First-principles data

[mBEEF] ScBiO3 [Pnma], (100) surface, 8.8 Å film: ionization potential = 5.83 eV
[GGA-PBEsol] KFeMo₂O₈ [P3̄m1], (101̄0) slab, 9.8 Å film: ionization potential = 5.45 eV
[N12-SX] FrScSe₂ [P6₃/mmc], (112̄0) slab, 6.0 Å film: ionization potential = 4.00 eV
[MS1] Cs₂CaCd₂S₄ [C2/m], (010) slab, 6.3 Å film (remark: doubtful: the cell's symmetry or starting geometry may have kept it from a lower structure): ionization potential = 3.79 eV
[TASK] CsRbHCl [R3m], (11-20) surface, 6.8 Å film: ionization potential = 3.53 eV
[HISS+SOC] MgCd₂STe₂ [Cm], (010) slab, 11.0 Å film: ionization potential = 6.28 eV
[sX-LDA] BaPbF₆ [R3̄], (112̄0) slab, 11.1 Å film: ionization potential = 11.40 eV
[r²SCAN+D3(BJ)] Cd₂ZnS₂Te [P3m1], (112̄0) slab, 8.3 Å film: ionization potential = 5.66 eV
[GGA-PBEsol] YbAuSb, (101̄0) surface slab, about 8 Å thick, with Cu for the outermost Au (remark: 4f levels left out): ionization potential = 4.31 eV
[HSE06 hybrid DFT] CaIrO3 [Cmcm], (110) surface, 12.1 Å film (remark: doubtful): ionization potential = 5.58 eV
[HSE06 hybrid DFT] Mg₂C₃ [Pnnm], (100) slab, 10.5 Å film: ionization potential = 5.12 eV
[HSE06 hybrid DFT] Ca₄BiTe₂Br [I4/mmm], (100) slab, 9.4 Å film: ionization potential = 4.21 eV
[vdW-DF3-opt2] CuBi₃O₆ [P2/m], (110) slab, 12.6 Å film: ionization potential = 5.44 eV
[mBEEF] CsKNa₂Te₂ [P3̄m1], (101̄0) slab, 18.5 Å film: ionization potential = 4.39 eV
[HSE06 hybrid DFT] HfTiV₂O₈, (100) surface slab, about 10 Å thick (on the ordered crystal's own axes): ionization potential = 7.21 eV
[vdW-DF3-opt2] HfZr2S6 [R-3], sheet, 2 layers: ionization potential = 6.57 eV
[optB88-vdW] AgAlS₂ [Pna2₁], (100) slab, 13.2 Å film: ionization potential = 6.07 eV
[HISS] AsS₂ [C2], isolated sheet, 2 layers (remark: doubtful: the cells may differ in a second way, such as a distortion that only some of them made, so their differences needn't come from the stated change): ionization potential = 6.55 eV
[GGA-PBEsol] Ti2FePtSb2 [I-42d], (110) surface, 4.3 Å film: ionization potential = 4.22 eV
[r2SCAN meta-GGA] HgP2 [Pna21], (100) surface, 19.6 Å film: ionization potential = 4.94 eV
[HSE06 hybrid DFT] HfSn₂SiO₈ [Immm], (010) slab, 9.8 Å film: ionization potential = 7.54 eV
[HSE06 hybrid DFT] HfZrS₂Se₂, Te on the S site (next to 2 Hf and 1 Zr) in a sheet, 1 in 12 (remark: doubtful): ionization potential = 6.33 eV
[GGA-PBEsol] Ge4S2SeTe [R3m], (11-20) surface, 5.9 Å film: ionization potential = 4.78 eV
[r²SCAN+rVV10] PbN₃Br [Pnma], (010) slab, 4.2 Å film: ionization potential = 6.56 eV
[r2SCAN meta-GGA] InAl3Sb4 [Cm], (010) surface, 4.4 Å film: ionization potential = 5.30 eV
[GGA-PBEsol] BeZn3S4 [I-42m], (100) surface, 10.5 Å film: ionization potential = 6.40 eV
[PBEsol+D3(BJ)] Cs₂CaCdI₆ [P3̄m1], (101̄0) slab, 21.4 Å film: ionization potential = 5.52 eV
[SOGGA] Cs₂SrMnBr₆ [P3̄m1], (101̄0) slab, 20.0 Å film: ionization potential = 4.84 eV
[HSE06 hybrid DFT] UCu₂As₂ [P3̄m1], (112̄0) slab, 4.0 Å film: ionization potential = 4.13 eV
[GGA-PBEsol] In₂Te₃, Al on the In site (site 1 of 2) in a sheet, 1 in 14: ionization potential = 4.60 eV
[HSE12s] Cs2LiCrBr6 [P-3m1], (11-20) surface, 11.2 Å film: ionization potential = 6.99 eV
[r²SCAN+rVV10] HfS₂ [R3̄m], isolated sheet, 2 layers: ionization potential = 6.69 eV